Simulation summary

crystal	symmetry	system	functional	remark	result
In2Ga4AsSb5	P3m1	Bi substituting for Sb (site 3 of 5), 1 in 15	DFT (PBEsol)	-	theoretical E<sub>LUMO</sub> − E<sub>HOMO</sub> 0.000 eV
Au3 Pd1 Sn6(11-20) slab	P3m1	9.0 Å film	optPBE-vdW	doubtful	near-Fermi-level density of states (DOS, window half-width ≈ 0.2 eV) 0.364 states/eV per atom
Ba2 Bi5 Ge1	I4mm	neutral Ge antisite on the Bi site (5-fold site), 32-atom cell, from the pure elements	SevenNet-0 (machine-learned potential)	-	E<sub>form</sub> -0.01 eV
Ag2 Ba1 Pd1(11-20) slab	R-3m	9.3 Å film	TM	-	near-Fermi-level density of states (DOS, window half-width ≈ 0.2 eV) 0.521 states/eV per atom
geikielite (MgTiO<sub>3</sub>)	-	Cu at the Ti position, 25% Cu	HSE06 hybrid DFT	-	total spin moment per cell 1 μB
Co1 Fe7 Sn1 Ta3	R3m	-	PET-OMat-S (machine-learned potential)	-	bulk modulus 135 GPa
CoCu4Al5	C2/m	(010) surface, 8.0 Å film	PET-OMat-S (machine-learned potential)	-	surface formation energy 1.45 J m⁻²
Al2 Ba1 Ge2	I4/mmm	Si at the Ge position, 1 in 10	DFT (PBEsol)	-	unit-cell parameter a 4.267 Å; lattice constant c 12.40 Å; mean dopant-site bond length (CN = 4) 2.553 Å; ΔV/V (per-atom volumes) -0.571 %
Ca3Mg2NbO6	C2	-	optB86b-vdW	doubtful: it includes the strain energy of another functional's geometry	formation energy referenced to the C2/m phases of Mg<sub>5</sub>NbO<sub>6</sub> and Ca<sub>5</sub>NbO<sub>6</sub> 36.44 meV per atom
Al5 Ba4 Ca1 Sn1	P-6m2	neutral Ba vacancy (14-fold site), 33-atom cell, from the pure elements	MACE-MPA-0 (machine-learned potential)	-	E<sub>form</sub> 1.42 eV
O2 Sc1 Sn1(11-20) slab	R-3m	8.0 Å film	HSE06 hybrid DFT	-	near-Fermi-level density of states (DOS, window half-width ≈ 0.2 eV) 0.054 states/eV per atom
Al12 Ni1(001) slab	Im-3	3.7 Å film	DFT-LDA	-	work function 4.10 eV